Simulation summary

Calculations on Cs3F12O28V13 (space group #217) with DFT-r2SCAN yield a B0 of 19 GPa.

Calculations on Fe3C-type Pd3Si with DFT-PBEsol yield a B0 of 188 GPa.

Calculations on Nb7VO20 (space group Immm) with DFT-PBEsol yield a B0 of 165 GPa.

With r²SCAN+rVV10, we obtain for AsSc2Si (space group #63) a B0 of 97 GPa.

With DFT-r2SCAN, we obtain for ThGeO4 (space group I41/a) a B0 of 189 GPa. Measurements on ThGeO4 (I41/a) find a bulk modulus of 184 GPa (scheelite).

Calculations on technetium silicide (Tc3Si) (space group #86) with DFT-PBEsol yield a B0 of 285 GPa.

Calculations on AlC2Zr3 MAX phase (space group #194) with DFT-r2SCAN yield a B0 of 150 GPa.

Calculations on Li3SbO4 (lithium orthoantimonate) (space group #13) with DFT-r2SCAN yield a B0 of 97 GPa.

With r²SCAN+rVV10, we obtain for BaRhPdBi2 (space group P21/m) a B0 of 81 GPa.

With DFT-r2SCAN, we obtain for magnesium manganese tantalum nitride (Mg4MnTaN6) (space group #43) a B0 of 188 GPa.

With r²SCAN+rVV10, we obtain for cadmium zinc telluride (CdZn3Te4) (space group #215) a B0 of 49 GPa.

Calculations on Sr3P2 (space group Ia-3) with DFT-r2SCAN yield a B0 of 35 GPa.